r2SCAN run on cuprite (Cu2O), beryllium-for-copper substitution (Be_Cu), 12.5% Be-doped finished: theoretical largest eigenvalue gap in the neighborhood of the Fermi level = 0.293 eV, theoretical E_gap (HOMO-LUMO) = 0.000 eV; vs measured: undoped Cu2O (Pn-3m): band gap = 2.0 eV (bulk)
LAK run on monoclinic Mg3Cd2HgTe6 (Cm), neutral vacant tellurium site (Va_Te) (site 3 of 6), 36-atom host supercell finished: theoretical largest eigenvalue gap in the neighborhood of the Fermi level = 1.385 eV, theoretical E_gap (HOMO-LUMO) = 1.385 eV
HSE06 run on tetragonal Cd2GeSiP4 (I-4), bismuth-for-cadmium substitution (Bi_Cd) (site 2 of 2), 1 out of 10 finished: theoretical largest eigenvalue gap in the neighborhood of the Fermi level = 0.958 eV, theoretical E_gap (HOMO-LUMO) = 0.000 eV
HISS+SOC run on monoclinic Rb2SiS3 (C2/m) finished: theoretical largest eigenvalue gap in the neighborhood of the Fermi level = 4.436 eV, theoretical E_gap (HOMO-LUMO) = 4.436 eV
HSE06 run on ZrTiSi2O8 (Cm) finished: theoretical largest eigenvalue gap in the neighborhood of the Fermi level = 4.782 eV, theoretical E_gap (HOMO-LUMO) = 4.782 eV
HSE06 run on In3AlN4 (P3m1) finished: theoretical largest eigenvalue gap in the neighborhood of the Fermi level = 0.977 eV, theoretical E_gap (HOMO-LUMO) = 0.977 eV
HSE06 run on stannite Ag2CdGeSe4, gold-for-silver substitution (Au_Ag), 1 out of 10 finished: theoretical largest eigenvalue gap in the neighborhood of the Fermi level = 0.863 eV, theoretical E_gap (HOMO-LUMO) = 0.863 eV
HSE06 run on monoclinic InGaAlAs3 (C2), neutral gallium on the arsenic site (Ga_As) (next to 2 Al, 1 Ga and 1 In), 36-atom host supercell (remark: doubtful: the moment doesn't fit the electron count, so bands are partly filled on this k-mesh) finished: theoretical largest eigenvalue gap in the neighborhood of the Fermi level = 0.373 eV, theoretical E_gap (HOMO-LUMO) = 0.000 eV, net μ_spin per cell = 1 Bohr magnetons, highest spin moment of any atom = 0.141 Bohr magnetons
HSE06 run on pyrochlore Ca2Sb2O7, neutral vacant oxygen site (Va_O) (next to 2 Sb), 44-atom host supercell finished: theoretical largest eigenvalue gap in the neighborhood of the Fermi level = 1.734 eV, theoretical E_gap (HOMO-LUMO) = 1.734 eV; vs measured: undoped Ca2Sb2O7 (Imma): band gap = 4.02 eV
GW (G0W0 from r2SCAN) run on trigonal CsScHgF6 (P312), neutral native cesium interstitial (Cs_i), 27-atom host supercell (remark: doubtful) finished: theoretical largest eigenvalue gap in the neighborhood of the Fermi level = 2.918 eV
PBEsol+D3 run on In4Se3S, neutral vacant indium site (Va_In) (site 3 of 8) in a sheet, 32-atom host supercell (remark: doubtful: the cells may differ in a second way, such as a distortion that only some of them made, so their differences needn't come from the stated change) finished: theoretical largest eigenvalue gap in the neighborhood of the Fermi level = 0.723 eV
HSE06 run on monoclinic Ag2In2S3Te (C2) finished: theoretical largest eigenvalue gap in the neighborhood of the Fermi level = 1.341 eV, theoretical E_gap (HOMO-LUMO) = 1.341 eV
HSE06 run on monoclinic MgGaAlO4 (Cm) finished: theoretical largest eigenvalue gap in the neighborhood of the Fermi level = 5.430 eV, theoretical E_gap (HOMO-LUMO) = 5.430 eV
DD-r2SCANH run on Sr2AlNbO6 (Fm-3m), Cr substituting for Al, 1 in 4 finished: theoretical largest eigenvalue gap in the neighborhood of the Fermi level = 5.033 eV, theoretical E_gap (HOMO-LUMO) = 5.033 eV, net μ_spin per cell = 3 Bohr magnetons, highest spin moment of any atom = 2.540 Bohr magnetons
evGW0@r2SCAN run on Sc3Ga3Al2N8 (P-4) finished: theoretical largest eigenvalue gap in the neighborhood of the Fermi level = 4.224 eV, theoretical E_gap (HOMO-LUMO) = 4.224 eV
r2SCAN0 run on tetragonal Sr8AuAs5 (I-4), calcium-for-strontium substitution (Ca_Sr) (site 2 of 2), 1 out of 16 finished: theoretical largest eigenvalue gap in the neighborhood of the Fermi level = 2.313 eV, theoretical E_gap (HOMO-LUMO) = 2.313 eV